DFT results

a-HfO2 surface after ligand exchange of 1.7 OH/nm² by Cl, starting from 6.7 OH/nm², A = 1.20 nm² per surface cell; HSE06//r2SCAN+rVV10 (remark: a rebuilt layer, which a real surface needn't reach; one patch of a glass that a learned potential made); vacuum potential energy step change from the unmodified surface, relative to the deep-slab potential 0.58 eV
a rearranged form of amorphous Si3N4 with NH2 and NH, after replacing 2.6 NH2 per nm² by Cl, 1.16 nm² cell; RPBE//r2SCAN+rVV10 (remark: one patch of a glass that a learned potential made); vacuum potential energy step change from the unmodified surface, relative to the deep-slab potential 0.88 eV
α-quartz SiO2(0001) with a geminal silanol density of 9.7 nm⁻², after 0.7 nm⁻² of surface OH was swapped for F, A = 1.44 nm² per surface cell; RPBE//r2SCAN+rVV10; vacuum potential energy step change from the unmodified surface, relative to the deep-slab potential 0.01 eV
H-terminated Si(100)-(2×1), one H per dimer atom, after substituting I for 0.8 H per nm², A = 1.18 nm² per surface cell; RPBE//r2SCAN+rVV10 (remark: r2SCAN+rVV10 missed its lab check on level shifts); vacuum potential energy step change from the unmodified surface, relative to the deep-slab potential 0.18 eV
hydroxylated anatase TiO2(001) with 4.7 × 10¹⁴ terminal OH cm⁻² and 4.7 × 10¹⁴ adsorbed HF cm⁻², A = 1.28 nm² per surface cell; rev-vdW-DF2//r2SCAN+rVV10 (remark: a rebuilt layer, which a real surface needn't reach); vacuum potential energy step change from the unmodified surface, relative to the deep-slab potential -0.35 eV
InP(110) surface carrying 1.4 adsorbed hydrogen atoms per nm², with no adsorbates beforehand, A = 1.47 nm² per surface cell; RPBE//r2SCAN+rVV10 (remark: r2SCAN+rVV10 missed its lab check on level shifts); vacuum potential energy step change from the unmodified surface, relative to the deep-slab potential -0.27 eV
HCl-adsorbed a-Al2O3 (2.7 HCl/nm², initially bare surface), A = 1.11 nm² per surface cell; HSE06//r2SCAN+rVV10 (remark: a rebuilt layer, which a real surface needn't reach; one patch of a glass that a learned potential made); vacuum potential energy step change from the unmodified surface, relative to the deep-slab potential 0.07 eV
GaN(0001), with NH2 on three in four of the top Ga atoms and NH3 on the rest, after replacing 1.0 NH2 per nm² by F, 1.05 nm² cell; RPBE//r2SCAN+rVV10 (remark: the polar slab has an unscreened field); vacuum potential energy step change from the unmodified surface, relative to the deep-slab potential 0.19 eV
pristine a-InGaZnO4 after substitution of S for 3.4 O/nm², A = 1.16 nm² per surface cell; rev-vdW-DF2//r2SCAN+rVV10 (remark: one patch of a glass that a learned potential made); vacuum potential energy step change from the unmodified surface, relative to the deep-slab potential 0.05 eV
H-adsorbed β-Ga2O3(010) (rearranged, initially bare, 2.9 atoms/nm²), A = 1.37 nm² per surface cell; r2SCAN+rVV10 (remark: a rebuilt layer, which a real surface needn't reach); vacuum potential energy step change from the unmodified surface, relative to the deep-slab potential -0.88 eV
initially bare AlN(10-10), after adsorbing 6.5 HF per nm², 0.93 nm² cell; HSE06//r2SCAN+rVV10; vacuum potential energy step change from the unmodified surface, relative to the deep-slab potential 2.42 eV
initially bare Si0.5Ge0.5(100), with buckled dimers (p(2×2)), after adsorbing 16.3 F per nm², A = 1.23 nm² per surface cell; RPBE//r2SCAN+rVV10 (remark: a rebuilt layer, which a real surface needn't reach; one random arrangement of the alloy; r2SCAN+rVV10 missed its lab check on level shifts); vacuum potential energy step change from the unmodified surface, relative to the deep-slab potential 1.17 eV